DFT results

monoclinic EuV2O6 [C2/m] by r²SCAN → average atomic basin volume of europium from Bader analysis 16.5 Å^3, average atomic basin volume of vanadium from Bader analysis 7.3 Å^3, average atomic basin volume of oxygen from Bader analysis 16.5 Å^3
rhombohedral ScZrN2 [R-3m] by r²SCAN → average atomic basin volume of scandium from Bader analysis 8.9 Å^3, average atomic basin volume of zirconium from Bader analysis 11.2 Å^3, average atomic basin volume of nitrogen from Bader analysis 13.4 Å^3
tetragonal Ta6MoPt [I4/mmm] by r²SCAN → average atomic basin volume of tantalum from Bader analysis 16.4 Å^3, average atomic basin volume of molybdenum from Bader analysis 17.8 Å^3, average atomic basin volume of platinum from Bader analysis 21.8 Å^3
cubic In3S4 [Fd-3m] by r²SCAN → average atomic basin volume of indium from Bader analysis 18.2 Å^3, average atomic basin volume of sulfur from Bader analysis 28.5 Å^3
monoclinic Be2CoCl6 [C2/c] by r2SCAN+U → average atomic basin volume of beryllium from Bader analysis 1.8 Å^3, average atomic basin volume of cobalt from Bader analysis 12.8 Å^3, average atomic basin volume of chlorine from Bader analysis 31.4 Å^3
triclinic Cu6Au2Zn3 [P-1] by r²SCAN → average atomic basin volume of copper from Bader analysis 12.2 Å^3, average atomic basin volume of gold from Bader analysis 19.5 Å^3, average atomic basin volume of zinc from Bader analysis 12.3 Å^3
CsCoPO4 [P21/c] by r2SCAN+U → average atomic basin volume of cesium from Bader analysis 35.6 Å^3, average atomic basin volume of cobalt from Bader analysis 11.7 Å^3, average atomic basin volume of phosphorus from Bader analysis 2.8 Å^3, average atomic basin volume of oxygen from Bader analysis 16.6 Å^3
MgCu3 [I4/mmm] by r²SCAN → average atomic basin volume of magnesium from Bader analysis 5.2 Å^3, average atomic basin volume of copper from Bader analysis 15.5 Å^3
monoclinic C12H15Cl3NO5P [P21] by r2SCAN+rVV10 → average atomic basin volume of carbon from Bader analysis 8.2 Å^3, average atomic basin volume of hydrogen from Bader analysis 6.2 Å^3, average atomic basin volume of phosphorus from Bader analysis 3.6 Å^3, average atomic basin volume of oxygen from Bader analysis 15.9 Å^3, average atomic basin volume of nitrogen from Bader analysis 10.5 Å^3, average atomic basin volume of chlorine from Bader analysis 27.2 Å^3
monoclinic Au6Sn2Bi [C2/c] by r²SCAN → average atomic basin volume of gold from Bader analysis 22.2 Å^3, average atomic basin volume of tin from Bader analysis 19.9 Å^3, average atomic basin volume of bismuth from Bader analysis 25.4 Å^3
cubic CuIn2 [Fm-3m] by r²SCAN → average atomic basin volume of copper from Bader analysis 16.7 Å^3, average atomic basin volume of indium from Bader analysis 22.8 Å^3
rhombohedral Ba3TeO6 [R-3] by r²SCAN → average atomic basin volume of barium from Bader analysis 26.1 Å^3, average atomic basin volume of tellurium from Bader analysis 8.8 Å^3, average atomic basin volume of oxygen from Bader analysis 16.7 Å^3
β-LaSc3(BO3)4 [R32] by r²SCAN → average atomic basin volume of lanthanum from Bader analysis 17.5 Å^3, average atomic basin volume of scandium from Bader analysis 9.0 Å^3, average atomic basin volume of boron from Bader analysis 1.6 Å^3, average atomic basin volume of oxygen from Bader analysis 14.3 Å^3
triclinic C4H18N2O9P2 [P-1] by r2SCAN+rVV10 → average atomic basin volume of carbon from Bader analysis 7.7 Å^3, average atomic basin volume of hydrogen from Bader analysis 4.0 Å^3, average atomic basin volume of phosphorus from Bader analysis 2.9 Å^3, average atomic basin volume of oxygen from Bader analysis 16.6 Å^3, average atomic basin volume of nitrogen from Bader analysis 12.7 Å^3
monoclinic NaSr2SbBr8 [P2/m] by r2SCAN+rVV10 → average atomic basin volume of sodium from Bader analysis 10.0 Å^3, average atomic basin volume of strontium from Bader analysis 19.6 Å^3, average atomic basin volume of antimony from Bader analysis 20.6 Å^3, average atomic basin volume of bromine from Bader analysis 42.2 Å^3
orthorhombic Ca2CdSb2 [Cmc21] by r2SCAN+rVV10 → average atomic basin volume of calcium from Bader analysis 15.4 Å^3, average atomic basin volume of cadmium from Bader analysis 24.2 Å^3, average atomic basin volume of antimony from Bader analysis 45.7 Å^3